Calculations on SrHOCl (P6_3mc, #186) with RPA@r2SCAN yield an energy of formation of -2.35 eV/atom.